Ce8CoGa3 (No. 186); DFT (r2SCAN); per-atom electron population of the occupied Ga(4s) states 1.1; occupied Ga 4s band center relative to the Fermi level -5.96 eV; per-atom electron population of the occupied Ga(4p) states 2.0; occupied Ga 4p band center relative to the Fermi level -1.44 eV
Yb4Rh7As6 (No. 229); DFT (r2SCAN); per-atom electron population of the occupied Yb(5d) states 2.0; per-atom electron population of the occupied Yb(4f) states 13.6; occupied Yb 4f band center relative to the Fermi level -0.59 eV; per-atom electron population of the occupied Rh(4d) states 8.3; occupied Rh 4d band center relative to the Fermi level -2.84 eV; per-atom electron population of the occupied As(4s) states 1.4
Ti2Nb8Mo (No. 12); DFT (r2SCAN); formation energy per atom -0.01 eV per atom
ordered Ta0.5Nb0.5Ge2 (No. 12); DFT (r2SCAN); electric field gradient V_zz at Ta 4.37 ×10²¹ V/m²; EFG asymmetry parameter η at the Ta site 0.07; abs(C_Q) for Ta 335 MHz; highest Ta NQR frequency 71.8 MHz; electric field gradient V_zz at Nb 2.17 ×10²¹ V/m²; EFG asymmetry parameter η at the Nb site 0.06
Hf2TiNi9 (No. 123); DFT (r2SCAN); mean Bader charge on hafnium atoms 1.61 e; mean Bader charge on titanium atoms 1.47 e; mean Bader charge on nickel atoms -0.52 e
CaIn2P2 (No. 194); r2SCAN + SOC; band gap E_g including spin-orbit coupling (r2SCAN) 0.84 eV
MgNiW2O8 (No. 1); hybrid DFT (HSE06); largest sphere-integrated Ni moment magnitude 1.72 μ_B
Nb2VW3Mo6 (Immm); DFT (r2SCAN); nearest-neighbour W–Mo distance 2.69 Å; nearest-neighbour V–W distance 2.72 Å; nearest-neighbour Nb–Mo distance 2.73 Å; nearest-neighbour V–Mo distance 2.73 Å
Ag4Au3Ga2 (No. 12); DFT (r2SCAN); product of resistivity and electron mean free path along the least favourable axis 14.3 ×10⁻¹⁶ Ω m²
Sc2AsSe (No. 123); DFT (r2SCAN); mean Bader charge on scandium atoms 1.64 e; mean Bader charge on arsenic atoms -1.79 e; mean Bader charge on selenium atoms -1.49 e
Sc2SbS (No. 62); DFT (r2SCAN); CIELAB lightness 65; a* value -2; b* coordinate in CIELAB colour space -1; CIE 1976 a,b chroma 3
Ni2Cu3Zn2 (No. 2); DFT (r2SCAN); per-atom electron population of the occupied Ni(3d) states 9.0; occupied Ni 3d band center relative to the Fermi level -1.59 eV; per-atom electron population of the occupied Cu(3d) states 9.8; occupied Cu 3d band center relative to the Fermi level -3.24 eV; per-atom electron population of the occupied Zn(3d) states 10; occupied Zn 3d band center relative to the Fermi level -7.67 eV
ordered Ga0.75Al0.25P (No. 215); DFT (r2SCAN); EFG asymmetry parameter η at the P site 0.00
KYVCl6 (No. 163); hybrid DFT (HSE06); computed minimum vertical gap between the valence and conduction bands 4.30 eV
FrNdZnSe3 (No. 63); r2SCAN+rVV10; atomic volume 31.9 Å3/atom
Ni15Ti4O24 (No. 164); r2SCAN+U; Pugh's ductility index (B/G) 2.40; longitudinal sound velocity 7.36 km/s; shear wave velocity 3.81 km/s; average acoustic velocity 4.27 km/s; θ_Debye 588 K; amorphous limit of the lattice thermal conductivity 1.8 W/(m·K)
Li4CrSiO6 (C2); r2SCAN+U; hole effective mass along a direction 5° from [101] 1.9 m0; hole effective mass along the b axis 3.5 m0; hole effective mass along a direction 4° from [10−1] 5.7 m0
NiZn5 (Amm2); DFT (r2SCAN); per-atom electron population of the occupied Ni(3d) states 9.1; occupied Ni 3d band center relative to the Fermi level -1.73 eV; per-atom electron population of the occupied Zn(3d) states 10; occupied Zn 3d band center relative to the Fermi level -7.88 eV
Zr3TiCo3 (No. 12); DFT (r2SCAN); net spin moment 0.00 μB/atom
CaCr4(PO4)4 (P1); r2SCAN+U; formation energy per atom -2.47 eV per atom
Rb2HgPoS (No. 11); r2SCAN+rVV10; nearest-neighbour Hg–S distance 2.40 Å; nearest-neighbour Hg–Po distance 2.90 Å; nearest-neighbour Rb–S distance 3.20 Å
CsLi2I2Cl (No. 63); r2SCAN+rVV10; conduction-band effective mass along a 0.34 m0; m_e*[010] 0.44 m0; conduction-band effective mass along c 0.46 m0
Li4CeCu3F12 (No. 204); r2SCAN+U; density of electronic states at ε_F 0.76 per eV per atom
Ca4NF5 (No. 71); DFT (r2SCAN); shear modulus 42.4 GPa; tensile modulus 106 GPa; Poisson's ratio σ 0.26; density 3.00 g/cm^3; hydrostatic bulk modulus 72.1 GPa; A^U 0.46